Relaxed structures from a DFT study of a Ga dangling bond (backed by three As) near the interface of HfO2 on GaAs(110)

They can include metastable forms and reference structures, such as a clean host or a free molecule. Learned potentials proposed many of the starting structures, and made any amorphous part.

A reaction's end (As48FGa48H4Hf39O78, net moment 1 μB), relaxed in r2SCAN:
218
Lattice="11.3358 0 0 0 12.0234 0 -0.0142 0.5917 27.5038" pbc="T T T"
Ga 8.209 2.27 0.101
As 1.248 0.107 0.295
As 6.896 4.37 0.28
Ga 2.831 2.047 0.43
As 1.32 4.038 0.43
Ga 8.691 10.376 0.476
Ga 8.497 6.163 0.622
As 7.336 8.321 0.644
Ga 2.651 10.15 0.569
As 1.285 8.078 0.713
Ga 2.621 6.027 0.794
Ga 5.845 0.188 2.19
As 9.813 2.178 2.189
Ga 0.018 0.233 2.393
As 4.298 2.12 2.409
Ga 5.659 4.176 2.405
As 4.308 10.243 2.361
Ga 11.305 4.088 2.453
As 4.318 6.209 2.493
Ga 5.697 8.242 2.492
As 9.96 10.255 2.548
As 9.947 6.141 2.554
Ga 11.25 8.202 2.69
As 7.079 0.173 4.342
Ga 8.514 2.161 4.295
As 1.433 0.216 4.417
Ga 2.918 2.164 4.435
As 1.464 4.157 4.401
As 7.078 4.151 4.413
Ga 2.867 10.243 4.39
Ga 2.856 6.191 4.475
Ga 8.471 6.158 4.496
As 1.467 8.212 4.544
As 7.104 8.2 4.485
Ga 8.497 10.226 4.496
As 9.928 2.187 6.329
Ga 0.022 0.196 6.44
Ga 5.689 0.179 6.362
Ga 0.029 4.18 6.388
Ga 5.682 4.175 6.434
As 4.254 10.214 6.416
As 4.274 2.173 6.464
As 4.279 6.189 6.473
As 9.938 6.185 6.455
Ga 0.017 8.199 6.518
Ga 5.671 8.211 6.461
As 9.947 10.206 6.478
Ga 8.515 2.192 8.342
As 1.459 4.194 8.375
As 7.091 4.187 8.438
Ga 8.511 6.193 8.449
Ga 2.836 10.219 8.429
As 7.117 12.193 8.354
As 1.411 0.188 8.477
Ga 2.847 2.172 8.46
Ga 2.867 6.198 8.483
As 1.447 8.191 8.501
As 7.1 8.212 8.453
Ga 8.546 10.198 8.49
As 9.973 2.214 10.322
Ga 5.681 12.2 10.33
Ga 0.063 4.208 10.357
Ga 5.636 4.184 10.43
As 9.932 6.183 10.442
Ga 5.651 8.242 10.427
As 4.204 10.227 10.45
As 4.245 2.163 10.47
As 4.267 6.215 10.506
Ga 0.052 8.153 10.518
As 9.995 10.171 10.502
Ga 0.018 12.222 10.525
Ga 8.505 2.287 12.248
As 7.276 12.199 12.203
As 1.522 4.176 12.321
As 7.034 4.199 12.428
Ga 8.405 6.206 12.362
As 7.058 8.242 12.419
Ga 2.714 10.233 12.452
Ga 8.586 10.153 12.505
Ga 2.915 2.144 12.567
Ga 2.963 6.15 12.622
As 1.455 8.126 12.553
As 1.356 12.255 12.622
Ga 5.672 12.135 13.929
As 10.021 2.342 14.199
Ga 0 4.499 14.151
Ga 5.491 8.255 14.306
As 9.682 6.236 14.409
Ga 11.185 8.194 14.409
As 4.114 10.28 14.382
Ga 5.718 4.162 14.524
As 4.333 2.089 14.56
Ga 11.126 12.233 14.628
As 4.279 6.17 14.744
As 9.803 10.197 14.68
H 8.967 2.413 15.284
O 1.178 5.055 15.425
O 6.48 11.695 15.58
F 6.662 8.613 15.734
O 7.031 4.122 15.949
O 0.445 8.029 16.297
O 0.083 0.728 16.512
Hf 4.359 11.961 16.615
Hf 8.35 5.628 16.762
Hf 1.578 6.257 16.829
O 8.779 7.818 17.191
H 6.74 8.79 17.162
O 9.06 3.816 17.327
Hf 10.288 9.059 17.328
O 6.547 6.292 17.444
Hf 7.228 11.582 17.368
O 3.081 1.212 17.475
O 5.86 1.198 17.458
O 2.715 10.766 17.472
Hf 6.928 2.867 17.617
O 3.256 7.505 17.628
O 8.536 1.29 17.687
Hf 10.388 2.328 17.654
O 2.906 4.936 17.715
O 5.325 10.566 17.772
O 8.976 10.621 17.812
O 5.101 3.791 17.856
O 0.233 5.545 18.04
Hf 4.658 5.96 18.037
Hf 1.295 12.202 18.065
O 1.08 2.475 18.209
Hf 3.217 3.038 18.392
Hf 3.7 9.317 18.479
O 0.074 10.437 18.678
O 8.72 5.966 18.77
Hf 7.45 7.633 18.913
O 10.81 0.938 19.137
O 10.667 7.949 19.061
O 5.279 7.774 19.257
O 7.241 11.771 19.472
Hf 10.554 5.94 19.648
Hf 9.32 11.689 19.59
O 7.156 3.221 19.659
O 10.425 3.468 19.68
O 2.157 9.084 19.866
O 1.935 0.677 19.99
O 4.347 2.144 20.044
O 4.906 5.232 19.995
O 7.754 9.281 19.983
O 2.257 3.758 20.055
O 4.213 10.373 20.224
Hf 0.725 2.415 20.442
Hf 0.17 9.175 20.385
Hf 6.292 10.48 20.672
O 7.248 6.827 20.826
Hf 8.779 3.395 20.926
O 8.921 1.248 20.962
Hf 5.533 3.453 20.977
O 0.676 6.38 21.051
O 10.142 10.625 21.093
Hf 3.499 0.585 21.242
O 9.415 5.284 21.236
Hf 5.272 6.812 21.255
O 3.291 7.069 21.456
Hf 2.278 5.168 21.565
O 5.432 12.104 21.628
O 10.058 8.043 21.676
Hf 3.13 9.163 21.745
O 5.295 8.836 21.89
O 0.159 1.28 22.085
O 0.897 3.695 22.118
O 7.219 4.335 22.118
O 1.146 8.921 22.241
O 4.106 4.266 22.255
O 7.545 10.875 22.36
O 2.895 1.858 22.588
Hf 8.175 6.26 22.571
O 3.059 11.057 22.575
O 5.934 2.312 22.717
Hf 9.192 9.572 22.729
O 9.321 2.98 22.847
Hf 9.659 0.88 22.851
Hf 0.203 7.244 23.062
O 5.868 6.504 23.186
O 7.741 8.267 23.338
O 1.784 5.89 23.387
Hf 6.261 12.272 23.425
O 9.992 6.054 23.617
Hf 0.936 2.414 23.747
O 10.032 11.134 23.797
Hf 5.804 8.645 23.925
O 3.536 8.811 23.943
Hf 4.221 3.034 23.971
Hf 7.601 3.18 24.007
O 7.916 1.136 24.059
O 10.25 8.598 24.177
O 5.538 10.598 24.314
O 4.587 0.955 24.505
O 7.813 5.321 24.48
O 10.703 1.443 24.61
Hf 3.408 11.385 24.563
O 1.714 12.442 24.668
O 2.419 3.209 24.84
O 4.005 5.034 24.796
O 0.178 4.219 24.893
O 5.923 3.526 25.019
Hf 5.819 5.678 25.193
O 0.877 7.273 25.169
Hf 2.03 5.246 25.291
O 0.957 9.873 25.326
Hf 9.814 5.091 25.376
Hf 11.295 11.67 25.392
O 5.686 7.614 25.575
Hf 2.548 8.534 25.662
O 8.817 3.371 25.785
Hf 10.727 8.576 26.079
O 3.414 10.309 26.313
O 3.108 6.768 26.422
O 9.734 6.786 26.566
O 10.005 10.431 26.599
H 3.88 2.623 26.787
H 6.417 8.886 26.955
As 7.033 0.706 27.491

A reaction's end (As48FGa48H4Hf39O78, net moment 1 μB), relaxed in r2SCAN:
218
Lattice="11.3358 0 0 0 12.0234 0 -0.0142 0.5917 27.5038" pbc="T T T"
Ga 8.202 2.266 0.102
As 1.242 0.102 0.301
As 6.888 4.367 0.279
Ga 2.824 2.043 0.435
As 1.318 4.038 0.432
Ga 8.685 10.37 0.477
Ga 8.49 6.159 0.62
As 7.326 8.316 0.649
Ga 2.65 10.147 0.571
As 1.282 8.076 0.714
Ga 2.619 6.028 0.795
Ga 5.838 0.188 2.199
As 9.806 2.178 2.193
Ga 0.007 0.229 2.398
As 4.289 2.119 2.416
Ga 5.65 4.175 2.406
As 4.301 10.243 2.369
Ga 11.298 4.089 2.454
As 4.311 6.209 2.5
Ga 5.691 8.242 2.504
As 9.937 6.142 2.556
As 9.948 10.252 2.554
Ga 11.243 8.201 2.69
Ga 8.504 2.163 4.3
As 1.42 0.216 4.424
As 7.068 0.175 4.354
Ga 2.905 2.165 4.441
As 1.453 4.16 4.406
As 7.066 4.153 4.417
Ga 2.856 10.244 4.397
Ga 2.845 6.194 4.482
Ga 8.46 6.16 4.499
As 1.454 8.214 4.549
As 7.091 8.202 4.503
Ga 8.486 10.227 4.507
As 9.916 2.19 6.335
Ga 0.008 0.197 6.449
Ga 5.675 0.183 6.374
Ga 0.015 4.185 6.391
Ga 5.665 4.178 6.438
As 4.239 10.218 6.426
As 4.257 2.176 6.473
As 4.264 6.194 6.484
As 9.922 6.189 6.46
Ga 0.002 8.202 6.522
Ga 5.658 8.216 6.484
As 9.931 10.209 6.495
Ga 8.498 2.196 8.345
As 1.441 4.203 8.38
As 7.074 4.19 8.44
Ga 2.821 10.223 8.44
As 7.099 12.197 8.372
As 1.393 0.192 8.489
Ga 2.827 2.179 8.469
Ga 2.852 6.207 8.495
Ga 8.487 6.199 8.451
As 1.427 8.198 8.507
As 7.079 8.219 8.487
Ga 8.528 10.203 8.51
As 9.948 2.221 10.329
Ga 5.659 12.21 10.348
Ga 0.037 4.218 10.357
Ga 5.619 4.187 10.432
As 9.901 6.189 10.444
As 4.222 2.172 10.48
As 4.261 6.223 10.515
Ga 0.023 8.153 10.518
Ga 5.643 8.255 10.482
As 4.186 10.232 10.464
As 9.972 10.18 10.532
Ga -0.006 12.232 10.534
As 7.224 12.223 12.248
Ga 8.474 2.299 12.251
As 1.507 4.195 12.309
As 7.011 4.214 12.433
Ga 8.369 6.229 12.361
As 1.433 8.113 12.539
As 7.026 8.263 12.505
Ga 2.683 10.216 12.452
Ga 8.541 10.182 12.521
Ga 2.897 2.17 12.582
Ga 2.969 6.152 12.632
As 1.35 12.259 12.618
Ga 5.555 12.148 13.927
Ga 11.324 4.504 14.136
As 10.009 2.374 14.187
As 9.65 6.222 14.403
Ga 11.166 8.143 14.414
As 4.041 10.272 14.396
Ga 5.697 4.162 14.53
Ga 5.497 8.294 14.461
As 4.273 2.121 14.594
Ga 11.165 12.31 14.622
As 9.734 10.337 14.743
As 4.273 6.177 14.758
H 8.981 2.434 15.294
O 1.161 5.039 15.419
H 8.637 11.393 15.5
O 6.282 11.637 15.605
O 7.037 4.118 15.941
F 6.436 8.606 15.999
O 0.429 8.008 16.289
O 0.125 0.749 16.502
Hf 8.353 5.617 16.748
Hf 4.397 11.89 16.678
Hf 1.584 6.235 16.822
O 8.738 7.835 17.202
O 9.087 3.827 17.313
Hf 7.328 11.635 17.272
O 5.912 1.2 17.447
Hf 10.294 9.025 17.358
O 3.115 1.176 17.515
O 6.552 6.252 17.457
O 2.728 10.726 17.493
O 8.574 1.317 17.633
Hf 10.423 2.346 17.644
Hf 6.942 2.875 17.617
O 3.241 7.477 17.636
O 2.906 4.909 17.699
O 9.019 10.597 17.826
O 5.108 3.78 17.856
O 5.375 10.54 17.878
O 0.243 5.524 18.036
Hf 4.652 5.938 18.021
Hf 1.316 12.187 18.067
O 1.107 2.471 18.211
Hf 3.227 3.018 18.392
Hf 3.712 9.281 18.492
O 0.101 10.42 18.694
O 8.738 5.954 18.763
Hf 7.439 7.58 18.906
O 10.824 0.937 19.117
O 10.676 7.924 19.067
O 5.291 7.765 19.226
O 7.301 11.796 19.414
Hf 10.568 5.911 19.648
Hf 9.353 11.675 19.587
O 7.171 3.217 19.659
O 10.439 3.467 19.676
O 2.166 9.037 19.876
O 7.708 9.27 19.885
O 1.935 0.668 19.996
O 4.35 2.142 20.046
O 4.911 5.232 19.987
O 2.266 3.756 20.058
O 4.176 10.375 20.237
Hf 0.738 2.411 20.445
Hf 0.186 9.149 20.392
Hf 6.276 10.51 20.552
O 7.266 6.815 20.807
Hf 8.79 3.384 20.928
O 8.95 1.247 20.961
Hf 5.54 3.452 20.968
O 0.683 6.381 21.051
O 10.151 10.601 21.09
Hf 3.499 0.575 21.241
O 9.426 5.273 21.237
Hf 5.279 6.814 21.249
O 3.304 7.059 21.463
Hf 2.286 5.165 21.566
O 5.446 12.113 21.57
O 10.056 8.034 21.683
Hf 3.139 9.159 21.754
O 5.302 8.833 21.864
O 0.174 1.274 22.087
O 0.903 3.692 22.119
O 7.23 4.328 22.115
O 4.114 4.26 22.251
O 1.151 8.917 22.252
O 7.544 10.857 22.292
O 2.898 1.853 22.588
Hf 8.187 6.253 22.569
O 3.075 11.057 22.587
O 5.944 2.305 22.702
Hf 9.192 9.572 22.725
Hf 9.674 0.88 22.852
O 9.33 2.976 22.854
Hf 0.205 7.241 23.068
O 5.883 6.495 23.168
O 7.748 8.259 23.326
O 1.787 5.886 23.389
Hf 6.276 12.252 23.37
O 9.998 6.045 23.619
Hf 0.948 2.411 23.75
O 10.03 11.13 23.798
Hf 5.813 8.645 23.901
O 3.547 8.803 23.941
O 7.916 1.12 24.039
Hf 4.23 3.029 23.961
Hf 7.602 3.167 24.003
O 10.249 8.593 24.18
O 5.556 10.597 24.295
O 4.612 0.951 24.484
O 7.819 5.312 24.475
O 10.714 1.437 24.611
Hf 3.428 11.393 24.568
O 1.725 12.437 24.678
O 2.431 3.207 24.839
O 4.012 5.037 24.791
O 0.186 4.213 24.897
O 5.927 3.523 25.012
Hf 5.827 5.677 25.184
O 0.88 7.269 25.172
Hf 2.038 5.244 25.291
O 0.957 9.867 25.329
Hf 9.817 5.079 25.378
Hf 11.301 11.663 25.396
O 5.703 7.615 25.554
Hf 2.552 8.535 25.658
O 8.816 3.361 25.786
Hf 10.725 8.569 26.081
O 3.419 10.307 26.314
O 3.114 6.77 26.424
O 9.732 6.777 26.566
O 10.004 10.427 26.602
H 3.877 2.612 26.795
H 6.401 8.879 26.964
As 7.026 0.702 27.5

A reaction's end (As48FGa48H4Hf39O78, net moment 1 μB), relaxed in r2SCAN under constraints:
218
Lattice="11.3358 0 0 0 12.0234 0 -0.0142 0.5917 27.5038" pbc="T T T"
As 7.041 0.113 0.015
Ga 8.18 2.285 0.111
As 1.285 0.11 0.344
As 6.866 4.39 0.275
As 1.353 4.04 0.449
Ga 2.855 2.051 0.456
Ga 8.693 10.378 0.493
Ga 8.493 6.164 0.636
Ga 2.691 10.149 0.578
As 1.324 8.077 0.738
As 7.333 8.319 0.655
Ga 2.652 6.027 0.805
Ga 5.858 0.181 2.222
As 9.815 2.172 2.197
Ga 0.022 0.222 2.417
As 4.314 2.114 2.436
Ga 5.665 4.173 2.419
As 4.325 10.234 2.389
Ga 11.314 4.078 2.455
As 4.328 6.204 2.524
Ga 5.71 8.232 2.517
As 9.953 6.132 2.564
As 9.962 10.243 2.567
Ga 11.261 8.193 2.698
Ga 8.522 2.145 4.309
As 1.434 0.199 4.441
As 7.088 0.156 4.374
As 1.463 4.139 4.417
As 7.086 4.136 4.426
Ga 2.868 10.224 4.406
Ga 2.919 2.148 4.451
Ga 8.481 6.141 4.51
Ga 2.852 6.174 4.495
As 7.112 8.181 4.512
Ga 8.504 10.207 4.519
As 1.464 8.195 4.564
As 9.929 2.16 6.349
Ga 5.687 0.153 6.387
Ga 0.029 4.152 6.404
Ga 5.68 4.15 6.443
As 4.253 10.187 6.436
Ga 0.023 0.169 6.461
As 4.273 2.148 6.485
As 4.274 6.162 6.495
As 9.94 6.159 6.474
Ga 0.016 8.173 6.538
Ga 5.67 8.182 6.485
As 9.948 10.18 6.505
Ga 8.507 2.158 8.356
As 1.453 4.156 8.397
As 7.085 4.154 8.449
Ga 2.833 10.184 8.448
As 7.113 12.158 8.385
Ga 2.844 2.137 8.48
Ga 2.861 6.163 8.505
Ga 8.508 6.157 8.462
As 1.442 8.158 8.524
As 7.095 8.175 8.484
Ga 8.54 10.162 8.511
As 1.408 12.176 8.498
As 9.949 2.161 10.344
Ga 5.629 4.147 10.438
Ga 0.052 4.151 10.377
Ga 5.673 12.159 10.357
As 4.242 2.124 10.494
As 9.928 6.133 10.455
As 4.262 6.178 10.531
Ga 0.039 8.108 10.535
Ga 5.651 8.205 10.465
As 9.983 10.13 10.526
As 4.198 10.187 10.475
Ga 0.011 12.18 10.541
Ga 8.485 2.233 12.276
As 1.519 4.114 12.34
As 7.239 12.138 12.269
As 7.026 4.152 12.434
Ga 8.397 6.163 12.371
As 7.049 8.195 12.476
Ga 8.585 10.107 12.534
Ga 2.685 10.196 12.456
Ga 2.919 2.076 12.595
Ga 2.939 6.096 12.633
As 1.442 8.081 12.566
As 1.336 12.22 12.637
Ga 5.545 11.986 13.914
As 10.009 2.311 14.207
Ga 11.316 4.459 14.152
Ga 5.373 8.167 14.275
As 9.69 6.227 14.402
Ga 11.183 8.183 14.431
Ga 5.704 4.083 14.514
As 3.976 10.185 14.469
As 4.317 1.98 14.632
As 9.822 10.194 14.697
Ga 11.16 12.229 14.671
As 4.252 6.065 14.763
H 8.971 2.396 15.302
O 1.159 5 15.43
H 6.454 10.238 15.639
O 6.457 11.262 15.659
O 7.034 4.176 15.931
F 6.41 8.806 15.99
O 0.397 8.004 16.328
O 0.082 0.751 16.54
Hf 4.324 11.918 16.636
Hf 8.345 5.666 16.731
Hf 1.527 6.213 16.834
O 5.955 1.264 17.196
O 8.689 7.897 17.188
O 9.079 3.866 17.296
Hf 10.251 9.092 17.34
O 6.52 6.317 17.425
O 2.64 10.726 17.495
Hf 7.303 11.76 17.488
O 3.129 1.149 17.631
Hf 6.947 2.952 17.589
O 3.197 7.458 17.581
O 8.541 1.394 17.654
Hf 10.418 2.388 17.694
O 2.871 4.91 17.724
O 9.008 10.722 17.841
O 5.087 3.791 17.857
O 0.185 5.487 18.031
Hf 4.622 5.945 17.988
O 5.391 10.633 18.14
Hf 1.284 12.194 18.092
O 1.094 2.47 18.23
Hf 3.194 3.024 18.438
Hf 3.568 9.259 18.456
O 8.692 5.979 18.74
O 0.079 10.387 18.705
Hf 7.412 7.625 18.877
O 10.575 7.913 19.042
O 10.798 0.927 19.145
O 5.245 7.846 19.2
O 7.286 11.902 19.502
Hf 10.517 5.911 19.642
O 7.168 3.239 19.65
O 10.415 3.46 19.693
Hf 9.349 11.686 19.707
O 2.1 8.886 19.842
O 7.613 9.358 19.825
O 1.899 0.678 20.047
O 4.901 5.287 19.958
O 4.362 2.136 20.053
O 2.239 3.743 20.092
O 3.893 10.449 20.209
Hf 5.999 10.489 20.206
Hf 0.144 9.073 20.377
Hf 0.705 2.386 20.517
O 7.25 6.878 20.78
O 8.97 1.274 20.994
Hf 8.768 3.384 20.962
Hf 5.536 3.49 20.952
O 0.652 6.412 21.024
O 10.186 10.551 21.106
Hf 3.5 0.565 21.243
O 9.391 5.287 21.229
Hf 5.25 6.879 21.206
O 3.284 7.073 21.494
O 5.468 11.956 21.529
Hf 2.249 5.182 21.569
O 10.004 8.013 21.717
O 5.26 8.924 21.772
Hf 3.07 9.178 21.76
O 0.867 3.709 22.143
O 7.2 4.373 22.113
O 0.09 1.295 22.156
O 4.089 4.275 22.217
O 1.104 8.925 22.256
Hf 8.173 6.326 22.544
O 7.932 11.214 22.541
O 2.866 1.857 22.572
O 5.928 2.289 22.625
O 3.054 11.073 22.621
Hf 9.255 9.63 22.796
O 9.292 2.986 22.885
Hf 9.551 0.838 22.958
O 5.866 6.568 23.125
Hf 0.179 7.245 23.09
O 7.719 8.372 23.276
Hf 6.321 12.283 23.326
O 1.737 5.887 23.383
O 9.972 6.05 23.611
Hf 0.876 2.426 23.784
Hf 5.779 8.688 23.846
O 10.225 11.131 23.834
Hf 4.186 3.047 23.92
O 3.538 8.796 23.911
Hf 7.581 3.24 24.025
O 7.858 1.231 24.18
O 10.247 8.582 24.232
O 5.567 10.639 24.231
O 4.625 0.999 24.464
O 7.78 5.395 24.473
Hf 3.447 11.453 24.574
O 10.671 1.451 24.695
O 3.974 5.087 24.732
O 1.738 12.487 24.711
O 2.407 3.235 24.825
O 0.155 4.243 24.932
O 5.873 3.579 24.967
Hf 5.78 5.734 25.158
O 0.901 7.279 25.185
Hf 2.022 5.267 25.297
Hf 9.789 5.128 25.386
O 0.987 9.869 25.376
Hf 0.01 11.698 25.45
O 5.684 7.679 25.515
Hf 2.585 8.552 25.658
O 8.776 3.433 25.802
Hf 10.762 8.596 26.126
O 3.456 10.327 26.304
O 3.139 6.78 26.434
O 9.749 6.8 26.595
O 10.026 10.442 26.636
H 3.884 2.626 26.796
H 6.413 8.865 26.966

A reaction's end (As48FGa48H4Hf39O78, net moment 1 μB), relaxed in r2SCAN:
218
Lattice="11.3358 0 0 0 12.0234 0 -0.0142 0.5917 27.5038" pbc="T T T"
As 7.045 0.112 0.019
Ga 8.183 2.284 0.111
As 1.289 0.11 0.342
As 6.871 4.388 0.276
As 1.358 4.039 0.449
Ga 2.86 2.05 0.456
Ga 8.698 10.375 0.492
Ga 8.497 6.162 0.635
Ga 2.693 10.147 0.575
As 1.327 8.075 0.736
As 7.336 8.318 0.657
Ga 2.657 6.027 0.803
Ga 5.862 0.183 2.225
As 9.82 2.175 2.197
Ga 0.027 0.226 2.417
As 4.318 2.118 2.438
Ga 5.67 4.178 2.421
As 4.328 10.238 2.389
Ga 11.319 4.082 2.455
As 4.332 6.208 2.523
Ga 5.714 8.237 2.52
As 9.957 6.136 2.564
As 9.968 10.246 2.567
Ga 11.266 8.196 2.697
Ga 8.528 2.152 4.309
As 1.438 0.206 4.445
As 7.093 0.164 4.378
As 1.468 4.148 4.416
As 7.092 4.143 4.428
Ga 2.872 10.232 4.408
Ga 2.923 2.156 4.452
Ga 8.486 6.149 4.51
Ga 2.858 6.183 4.494
As 7.117 8.19 4.517
Ga 8.51 10.215 4.518
As 1.469 8.203 4.566
As 9.933 2.171 6.349
Ga 5.694 0.164 6.392
Ga 0.034 4.165 6.403
Ga 5.685 4.161 6.444
As 4.259 10.198 6.441
Ga 0.028 0.179 6.466
As 4.278 2.158 6.486
As 4.281 6.175 6.494
As 9.943 6.171 6.476
Ga 0.021 8.185 6.539
Ga 5.677 8.195 6.491
As 9.951 10.191 6.507
Ga 8.51 2.17 8.354
As 1.464 4.173 8.39
As 7.111 12.171 8.397
Ga 2.851 2.151 8.481
As 7.087 4.167 8.452
Ga 2.869 6.18 8.503
Ga 8.505 6.172 8.462
As 1.447 8.171 8.527
As 7.094 8.193 8.498
Ga 2.84 10.196 8.455
Ga 8.543 10.178 8.513
As 1.416 12.19 8.505
As 9.965 2.185 10.332
Ga 0.064 4.175 10.366
Ga 5.633 4.161 10.443
Ga 5.675 12.178 10.379
As 4.243 2.14 10.499
As 9.928 6.146 10.45
As 4.265 6.193 10.531
Ga 0.033 8.121 10.53
Ga 5.653 8.216 10.488
As 9.989 10.15 10.526
As 4.199 10.201 10.498
Ga 0.014 12.2 10.543
Ga 8.502 2.257 12.257
As 1.522 4.142 12.328
As 7.261 12.167 12.269
As 7.031 4.166 12.436
Ga 8.407 6.171 12.369
Ga 2.618 10.189 12.443
As 7.073 8.207 12.483
Ga 8.589 10.127 12.533
Ga 2.921 2.112 12.597
Ga 2.959 6.113 12.641
As 1.416 8.074 12.576
As 1.333 12.244 12.655
Ga 5.665 12.14 14.015
Ga 11.324 4.474 14.143
As 10.008 2.338 14.201
As 4.164 10.191 14.299
As 9.676 6.218 14.415
Ga 5.568 8.157 14.424
Ga 11.155 8.182 14.44
Ga 5.71 4.117 14.523
As 4.299 2.053 14.63
As 9.787 10.201 14.708
Ga 11.114 12.238 14.667
As 4.276 6.109 14.755
H 8.952 2.45 15.274
O 1.178 5.012 15.41
O 6.356 11.552 15.69
O 7.026 4.126 15.943
F 6.36 8.533 16.026
H 4.219 9.877 16.12
O 0.402 8.002 16.318
O 0.09 0.736 16.52
Hf 4.389 11.862 16.707
Hf 8.34 5.631 16.754
Hf 1.524 6.204 16.836
O 8.692 7.878 17.197
O 9.081 3.856 17.321
Hf 10.259 9.066 17.354
Hf 7.349 11.719 17.378
O 5.868 1.223 17.458
O 8.522 1.379 17.516
O 6.528 6.244 17.477
O 2.639 10.752 17.521
O 3.099 1.148 17.55
Hf 6.908 2.903 17.619
O 3.183 7.436 17.593
Hf 10.407 2.37 17.674
O 2.859 4.89 17.716
O 5.064 3.788 17.86
O 9.023 10.681 17.854
O 0.171 5.471 18.013
Hf 4.613 5.922 17.999
Hf 1.266 12.19 18.097
O 1.075 2.455 18.226
O 5.426 10.641 18.16
Hf 3.188 2.998 18.421
Hf 3.597 9.245 18.423
O 0.091 10.375 18.704
O 8.703 5.977 18.756
Hf 7.414 7.617 18.88
O 10.598 7.895 19.041
O 10.756 0.915 19.12
O 5.248 7.844 19.188
O 7.316 11.903 19.46
Hf 10.525 5.888 19.644
O 7.164 3.225 19.655
O 10.411 3.455 19.694
Hf 9.332 11.653 19.717
O 2.119 8.888 19.831
O 7.626 9.348 19.843
O 1.893 0.681 20.035
O 4.889 5.279 19.971
O 4.346 2.135 20.054
O 2.229 3.737 20.079
O 3.922 10.444 20.19
Hf 6.036 10.521 20.201
Hf 0.164 9.061 20.375
Hf 0.697 2.388 20.511
O 7.252 6.866 20.78
O 8.971 1.267 20.998
Hf 8.766 3.375 20.967
Hf 5.527 3.48 20.957
O 0.661 6.402 21.02
O 10.202 10.534 21.112
Hf 3.497 0.558 21.236
O 9.398 5.276 21.236
Hf 5.257 6.881 21.207
O 3.289 7.066 21.492
O 5.471 11.973 21.524
Hf 2.259 5.172 21.563
O 10.012 8 21.716
Hf 3.086 9.174 21.738
O 5.263 8.917 21.774
O 0.873 3.7 22.14
O 7.2 4.365 22.113
O 0.094 1.287 22.151
O 4.084 4.256 22.225
O 1.119 8.912 22.25
Hf 8.178 6.316 22.545
O 7.928 11.202 22.516
O 2.87 1.842 22.576
O 5.932 2.286 22.633
O 3.059 11.064 22.607
Hf 9.257 9.619 22.79
O 9.294 2.98 22.888
Hf 9.556 0.833 22.954
O 5.865 6.558 23.125
Hf 0.186 7.237 23.085
O 7.723 8.36 23.274
Hf 6.325 12.276 23.323
O 1.743 5.876 23.378
O 9.976 6.045 23.614
Hf 0.884 2.415 23.78
Hf 5.782 8.681 23.844
O 10.215 11.124 23.837
Hf 4.189 3.032 23.929
O 3.544 8.802 23.912
Hf 7.581 3.23 24.025
O 7.863 1.219 24.177
O 10.254 8.576 24.227
O 5.576 10.632 24.228
O 4.628 0.984 24.465
O 7.783 5.385 24.472
Hf 3.45 11.437 24.565
O 10.678 1.444 24.691
O 3.977 5.077 24.735
O 1.741 12.472 24.706
O 2.409 3.224 24.828
O 0.159 4.235 24.931
O 5.877 3.569 24.975
Hf 5.783 5.726 25.157
O 0.906 7.271 25.182
Hf 2.024 5.26 25.293
Hf 9.794 5.12 25.385
O 0.988 9.862 25.374
Hf 0.012 11.689 25.446
O 5.689 7.67 25.514
Hf 2.589 8.546 25.654
O 8.779 3.424 25.803
Hf 10.765 8.588 26.122
O 3.458 10.322 26.303
O 3.143 6.775 26.432
O 9.752 6.794 26.594
O 10.029 10.434 26.636
H 3.892 2.625 26.799
H 6.413 8.864 26.97
